DFT results

At the r2SCAN+rVV10 level, a rearranged form of amorphous Si3N4 with F and NH, after adsorbing 1.7 HF per nm² (1.16 nm² cell) (remark: a rebuilt layer, which a real surface needn't reach; from a provisional projection; one patch of a glass that a learned potential made) shows a mean F-Si ICOHP for added F bonded to 1 Si of -9.04 eV and an avg. F-Si bond order from ICOBI, added F on 1 Si of 0.67.